Simulation summary

compound  space group  system  method  remark  result  measured
BaAlO2(O2)  P1  -  r²SCAN  -  atomic volume 15.6 Å3/atom  -
Mg2Sc2Te5  P-3m1  -  r2SCAN+rVV10  -  heat of formation -1.05 eV/atom  -
VO (vanadium monoxide)  Pm-3m, #221  face: (1 0 0)  the study of a magnetic slab (r2SCAN)  -  surface moment enhancement Δm of the element with the largest magnetic moment 0.47 Bohr magnetons  -
MnPd4H  Cmmm  double counting: fixed, bands: r2scan, kelvin: 600  r2SCAN+DMFT at 600 K with a fixed double counting  -  spectral weight on magnetic ions normalised to the total at the poorer edge of the DMFT energy gap, assigned 0 if there is no gap or a broad band sets it 0.00 %; average long-lived magnetic moment of the Mn atoms from DMFT 4.22 Bohr magnetons  -
GaMoSbSe5  P-3, #147  -  r2SCAN+rVV10  -  mass density 5.81 g/cm3; energy relative to the most stable decomposition products 46 meV/atom; cohesive energy per atom 3.71 eV/atom  -
Ti4RuGe  Pm, #6  -  r²SCAN  -  heat of formation -0.44 eV/atom  -
CaMnTiN3  Pmmn, #59  -  r²SCAN  -  heat of formation -1.29 eV/atom  -
Mn4CoGe(100) slab  P42/mmc, #131  -  r²SCAN  perhaps lowered by a distortion  E_surf 1.46 J/m^2  -
La2PdS5  Pmc21, #26  -  r2SCAN+rVV10  -  atomic volume 21.8 Å3/atom  -
ZrN (zirconium mononitride)  P63/mmc, #194  ISPIN = 1  r²SCAN  -  heat of formation -1.77 eV/atom  ZrN (Fm-3m): formation enthalpy = -87 kcal/mol (298 K)
GdWB4  P6/mmm, #191  -  r²SCAN  -  net magnetization 1.13 μB per atom  -
SrGa2O3Se  P-31c, #163  -  r2SCANh  -  computed Eg 3.73 eV  -
YAsO4  Cmcm  -  r²SCAN  -  heat of formation -2.52 eV/atom  -
Zr4Mn7Be  P-3m1, #164  -  r²SCAN  the magnetic order is undecided  net magnetization 0.20 μB per atom  -
NaFeGa4O8  Pm, #6  -  r2SCAN+U  -  shear elastic modulus 73 GPa; E 192 GPa  -
Li4Ti5Sb2Te5  R-3m, #166  -  r²SCAN  -  atomic volume 22.9 Å3/atom  -